Calculated properties

amorphous Y2Si2O7, one H2 molecule, at one cell's bottleneck, in a ring of 3 Y, 3 Si and 6 O atoms, centred 1.97 Å from the nearest atom of the undisturbed glass, closest contact H to O 1.90 Å by r2SCAN+rVV10 (remark: a learned potential made the glass) -> hop length 2.7 Å, maximum net host-atom displacement Δr_max for the jump 0.2 Å, migration energy Em for that individual jump from its shallower side, computed with coarser settings 0.02 eV, Em of that single hop from its lower-energy site (coarser settings) 0.89 eV